First-principles data

Within GFN1-xTB (tight binding), SSeW (P-6m2) (biaxially strained by -1% in the (0001) plane) is found to have a hole effective mass mh* harmonically averaged over directions of 1.176 mₑ, an energy relative to the unstrained structure of 2.360 meV atom⁻¹ and an average in-plane stress (tensile positive) of -2.230 GPa. Within rev-vdW-DF2, O6SnSr2Ti (P4/m) (biaxially strained by -2.25% in the (110) plane) is found to have a hole effective mass mh* harmonically averaged over directions of 1.132 mₑ. NbO5Ta (P2/m) (biaxially strained by -1.2% in the (001) plane) was studied in optB88-vdW, where its hole effective mass mh* harmonically averaged over directions equals 4.000 mₑ. InPS4 (I-4) (+1% uniaxial strain along [100]) was studied in GLLB-SC (remark: doubtful), where its hole effective mass mh* harmonically averaged over directions equals 1.027 mₑ. Hf2O8TiZr (C222) (biaxially strained by +1.2% in the (001) plane) was studied in r2SCAN+D3(BJ) (remark: doubtful), where its hole effective mass mh* harmonically averaged over directions equals 2.992 mₑ. Within GGA-PBE, BiMgSbSe4 (C2/m) (remark: doubtful: the differences between the cells may be largely numerical noise or rounding) is found to have a hole effective mass mh* harmonically averaged over directions of 1.030 mₑ. TiSiC2 (Cm) was studied in r²SCAN, where its hole effective mass mh* harmonically averaged over directions equals 0.890 mₑ. Within GGA-PBE, ScCu2InO4 (P2/m) (remark: doubtful) is found to have a hole effective mass mh* harmonically averaged over directions of 3.567 mₑ. Within DFT-LDA, CaLaO4Sc (I4mm) is found to have a hole effective mass mh* harmonically averaged over directions of 1.266 mₑ. Ge4SSeTe2 (Pm) (applied [100]–[010] shear of +1.12%) was studied in rev-vdW-DF2, where its hole effective mass mh* harmonically averaged over directions equals 0.197 mₑ, its energy relative to the unstrained structure equals 0.385 meV atom⁻¹ and its shear stress τ equals 0.432 GPa. Within GGA-PBE, LiNaS2 (P63/mmc) (under uniaxial strain of +1.6% in the [1-100] direction, other dimensions fixed) is found to have a hole effective mass mh* harmonically averaged over directions of 0.738 mₑ. Within GGA-PBE, F2HIn (P4/mmm) ((001) in-plane biaxial strain of -2.4%, no out-of-plane cell relaxation) is found to have a hole effective mass mh* harmonically averaged over directions of 0.577 mₑ. Within GGA-PBE, Al3InO8Zn2 (Cm) (uniaxially strained by -1% along [100]) (remark: doubtful) is found to have a hole effective mass mh* harmonically averaged over directions of 2.065 mₑ. Cl8SbTa (P2/m) was studied in DFT-LDA (remark: doubtful), where its hole effective mass mh* harmonically averaged over directions equals 0.959 mₑ. Within GGA-PBE, Ca2O6SnTi (Amm2) (remark: doubtful) is found to have a hole effective mass mh* harmonically averaged over directions of 1.584 mₑ. Within DFT-LDA, buetschliite (C2CaK2O6) ((0001) in-plane biaxial strain of +3%, no out-of-plane cell relaxation) is found to have a hole effective mass mh* harmonically averaged over directions of 2.237 mₑ, an energy relative to the unstrained structure of 11.37 meV atom⁻¹ and an average in-plane stress (tensile positive) of 5.009 GPa. Within WC, Cs3NbO8 (I-42m) (remark: doubtful) is found to have a hole effective mass mh* harmonically averaged over directions of 4.776 mₑ. Al3AsInSb3 (Cm) was studied in r²SCAN, where its hole effective mass mh* harmonically averaged over directions equals 0.174 mₑ. β-InSe (P63/mmc) (-1.5% biaxial strain in the (0001) plane) was studied in r2SCAN+D3(BJ)-ATM, where its hole effective mass mh* harmonically averaged over directions equals 0.280 mₑ, its energy relative to the unstrained structure equals 3.668 meV atom⁻¹ and its average in-plane stress (tensile positive) equals -1.343 GPa. Experimentally, unstrained InSe (hexagonal) has a hole mass of 0.5 m_e (in the basal plane). B2NP (P-6m2) was studied in DFT-LDA, where its hole effective mass mh* harmonically averaged over directions equals 0.095 mₑ, its isotropic shear modulus μ (Hill approximation) equals 52.41 GPa, its Hill-averaged Young's modulus equals 133.3 GPa, its elastic stiffness coefficient c11 equals 482.7 GPa and its elastic stiffness coefficient c12 equals 222.7 GPa. Within GGA-PBE, fluorite calcium fluoride is found to have a hole effective mass mh* harmonically averaged over directions of 2.038 mₑ. Within DFT-LDA, Al4As3P (Pmm2) ((001) in-plane biaxial strain of +3%, no out-of-plane cell relaxation) is found to have a hole effective mass mh* harmonically averaged over directions of 0.232 mₑ. Ge3Se3SnTe (Pm) (biaxially strained by +1.6% in the (001) plane) was studied in optB86b-vdW, where its hole effective mass mh* harmonically averaged over directions equals 0.443 mₑ. Within r²SCAN, BaHf4O12PbSr2 (I4/mmm) (biaxially strained by +1% in the (001) plane) (remark: doubtful) is found to have a hole effective mass mh* harmonically averaged over directions of 1.429 mₑ and an energy relative to the unstrained structure of 3.242 meV atom⁻¹. O5SnW (Pmn21) ((001) in-plane biaxial strain of -3%, no out-of-plane cell relaxation) was studied in vdW-DF2, where its hole effective mass mh* harmonically averaged over directions equals 2.228 mₑ. Within PBEsol+D3, Ga2SeS (P63mc) (-2% uniaxial strain along [1-100]) is found to have a hole effective mass mh* harmonically averaged over directions of 0.302 mₑ, an energy relative to the unstrained structure of 2.918 meV atom⁻¹ and a uniaxial normal stress (compression negative) of -1.967 GPa. Within GGA-PBE, an atomically thin sheet of tungsten disulphide is found to have a hole effective mass mh* harmonically averaged over directions of 0.411 mₑ. Within LAK, BrFMg (P63/mmc) (under uniaxial strain of +2.4% in the [1-100] direction, other dimensions fixed) is found to have a hole effective mass mh* harmonically averaged over directions of 1.626 mₑ, an energy relative to the unstrained structure of 1.269 meV atom⁻¹ and a uniaxial normal stress (compression negative) of 1.029 GPa. As2O8Zn3 (C2/c) was studied in GGA-PBEsol, where its hole effective mass mh* harmonically averaged over directions equals 5.001 mₑ. Pb2ZrSnSe6 (Cm) was studied in GGA-PBE, where its hole effective mass mh* harmonically averaged over directions equals 1.069 mₑ. BaLi2Si4 (Ima2) was studied in r2SCAN+D4, where its hole effective mass mh* harmonically averaged over directions equals 0.378 mₑ. Within PBE+D3, Br6CsKPb2 (P4/mmm) is found to have a hole effective mass mh* harmonically averaged over directions of 0.126 mₑ.